formula & case & theory & remark & ΔE_rxn (electronic) [eV] & ΔrG at 200 °C, pi = 1 bar for every gas [eV] & ΔrG at 300 °C, pi = 1 bar for every gas [eV] & ΔrG at 400 °C, pi = 1 bar for every gas [eV] \\
\hline
reaction Rh(acac)(CO)2(g) + 3 NH3(g) → Rh(s) + 3 HCN(g) + 4 CO(g) + 13/2 H2(g) & acac: acetylacetonate & RPBE//rev-vdW-DF2 & this method missed its lab check, putting depositions too far uphill & 10.07 & 2.14 & 0.85 & -0.46 \\
reaction Mo(acac)3(g) + 7/3 BH3(g) → Mo(s) + 7/3 BH2OC(CH3)(CHC(CH3)(O))(g) + 4/3 C2H4(g) + 2/3 CO2(g) + 5/6 H2(g) & acac: acetylacetonate & rev-vdW-DF2 & this method missed its lab check, putting depositions too far uphill & -2.79 & -4.03 & -4.29 & -4.54 \\
reaction (CH3)3CNH2(g) → 5/4 C(s) + 1/2 N2(g) + 11/4 CH4(g) & - & r²SCAN+rVV10//rev-vdW-DF2 & not checked against measurements & -0.49 & -2.15 & -2.44 & -2.73 \\
the reaction 1/4 NiSi(s) + SiHCl3(g) → 1/4 NiSi2(s) + 3/4 SiCl4(g) + 1/2 H2(g) & - & RPBE//rev-vdW-DF2 & not checked against measurements & 0.07 & 0.00 & -0.01 & -0.02 \\
Ti(C₆H₆)₂(g) + 2 SiCl₄(g) + 4 H₂(g) → TiSi₂(s) + 2 C₆H₆(g) + 8 HCl(g) & - & r²SCAN+rVV10//rev-vdW-DF2 & this method missed its lab check, putting depositions too far uphill & 4.84 & 2.61 & 2.15 & 1.68 \\
reaction Ru(acac)3(g) + 1/2 Si2H6(g) → RuSi(s) + 3 CH3CHO(g) + 3 C2H4(g) + 3 CO(g) & acac: acetylacetonate & r²SCAN+rVV10//rev-vdW-DF2 & this method missed its lab check, putting depositions too far uphill & 5.19 & -1.13 & -2.35 & -3.55 \\
the reaction Ti(CH3)2Cp2(g) + 7/2 [Al(N(CH3)2)3]2(g) → Al3Ti(s) + 2 Al(N(CH3)2)2(CH3)(g) + 2 AlCp(g) + 17 CH3NCH2(g) + 17/2 H2(g) & - & optB88-vdW//rev-vdW-DF2 & this method missed its lab check, putting depositions too far uphill & 34.07 & 11.50 & 7.50 & 3.49 \\
reaction 3 Al(CH3CH(CH2)CH3)3(g) + 1/3 [CuCl]3(g) → CuAl2(s) + Al(CH3CH(CH2)CH3)2Cl(g) + 7 CH3C(CH2)CH3(g) + 7/2 H2(g) & - & optB88-vdW//rev-vdW-DF2 & this method missed its lab check, putting depositions too far uphill & 3.24 & -3.50 & -4.69 & -5.89 \\
reaction 3 MoO2Br2(g) + 10 SiCl4(g) + 20 H2(g) → Mo3Si(s) + 3 SiBr2(g) + 6 SiO(g) + 40 HCl(g) & - & r²SCAN+rVV10//rev-vdW-DF2 & this method missed its lab check, putting depositions too far uphill & 43.77 & 30.72 & 28.06 & 25.43 \\
reaction MoH2Cp2(g) + 4 SiH3Cl(g) → MoSi2(s) + CpH(g) + 2 SiCl2(g) + 5/2 C2H2(g) + 13/2 H2(g) & - & rev-vdW-DF2 & this method missed its lab check, putting depositions too far uphill & 6.28 & 1.27 & 0.33 & -0.62 \\
reaction WCl5(g) + 9/2 SiH2I2(g) → WSi2(s) + 5/2 SiCl2(g) + 9 HI(g) & - & RPBE//rev-vdW-DF2 & this method missed its lab check, putting depositions too far uphill & 4.92 & 0.78 & 0.03 & -0.73 \\
reaction Pt(CH3)2(cod)(g) + SiH4(g) → PtSi(s) + 2 CH2CHCCH(g) + 4 H2(g) + 2 CH3(g) & cod: 1,5-cyclooctadiene & optB88-vdW//rev-vdW-DF2 & this method missed its lab check, putting depositions too far uphill & 7.19 & 1.75 & 0.80 & -0.15 \\